Within PBEsol, Li2CN2 in I4/mmm ((001) plane strained biaxially by +1%) is found to have an out-of-plane strain ε_⊥ for the (001) orientation of -0.636 %. Au3TaTe4 (gold tantalum telluride) in P-42m ((001) plane strained biaxially by -1%) was studied in r²SCAN, where its out-of-plane strain ε_⊥ for the (001) orientation equals 0.794 %. the Ti-Nb-W-Co compound TiNb2WCo2 in I4mm ((001) plane strained biaxially by +3%) was studied in r²SCAN, where its out-of-plane strain ε_⊥ for the (001) orientation equals -2.210 %. CdSnZn2Te4 in I-4 (+1.5% biaxial strain in the (001) plane) was studied in HSE06, where its out-of-plane strain ε_⊥ for the (001) orientation equals -2.279 %. Within PBEsol, BaVMnP2 in I-4m2 (-1.5% biaxial strain in the (001) plane) (remark: doubtful) is found to have an out-of-plane strain ε_⊥ for the (001) orientation of 1.475 %. Within PBEsol, the Np-Cu-Al compound NpCu4Al8 in I4/mmm ((001) plane strained biaxially by +1.5%) is found to have an out-of-plane strain ε_⊥ for the (001) orientation of -0.804 %. Within PBEsol, the Co-Zn-Ga compound Co9ZnGa2 in P4/mmm ((001) plane strained biaxially by -4.5%) is found to have an out-of-plane strain ε_⊥ for the (001) orientation of 6.829 %. Within PBEsol, Fe8Ag in I4/mmm (-2.4% biaxial strain in the (001) plane) is found to have an out-of-plane strain ε_⊥ for the (001) orientation of 3.804 %.